the reaction CH3CH(CH3)O* → CH3C(CH3)O* + H* on Mo(110) was studied in optB88-vdW//rev-vdW-DF2 (remark: the same calculation in rev-vdW-DF2 missed its lab check), where its transition-state energy relative to the adsorbed reactant equals 0.90 eV.

the reaction SiHOC(CH3)(CHC(CH3)(O))* → SiOC(CH3)(CHC(CH3)(O))* + H* on Ru(10-15) was studied in optB88-vdW//rev-vdW-DF2 (remark: the same calculation in rev-vdW-DF2 missed its lab check; a bond is so stretched that an adsorbate may be little more than its pieces), where its transition-state energy relative to the adsorbed reactant equals 0.18 eV.

the reaction AlH3* → AlH2* + H* on Al/Rh-terminated RhAl(110) was studied in RPBE//rev-vdW-DF2, where its transition-state energy relative to the adsorbed reactant equals 0.04 eV and its transition-state energy relative to the gas-phase reactant equals -2.71 eV.

Within RPBE//rev-vdW-DF2, AlF2I_ads → AlFI_ads + F_ads on aluminum-terminated Al3Ta(110) is found to have a transition-state energy relative to the adsorbed reactant of 0.72 eV and a transition-state energy relative to the gas-phase reactant of -1.04 eV.